Simulation summary

r2SCAN + transition-state theory predicts that interstitial H in amorphous InGaZnO4 of low density (4.75 g/cm³) (168-atom sample no. 2) (remark: a learned potential made the glass; the activation energy is too high, to judge by measurements) has a log10 of the defect diffusion coefficient in cm²/s for charge state +1 at 100 °C of -21.4.
DD-PBE0 + transition-state theory with r2SCAN prefactors predicts that interstitial H in amorphous Ga-Zn oxide (Ga:Zn = 1:2) (156-atom sample no. 6) (remark: a learned potential made the glass; the activation energy is too high, to judge by measurements) has a base-10 logarithm of the defect diffusivity in cm²/s at 100 °C, Fermi energy at the conduction band edge, with trapping at charge -1 of -25.8, a base-10 logarithm of the defect diffusivity in cm²/s at 200 °C, Fermi energy at the conduction band edge, with trapping at charge -1 of -20.6, a base-10 logarithm of the defect diffusivity in cm²/s at 300 °C, Fermi energy at the conduction band edge, with trapping at charge -1 of -17.2 and a base-10 logarithm of the defect diffusivity in cm²/s at 400 °C, Fermi energy at the conduction band edge, with trapping at charge -1 of -14.8.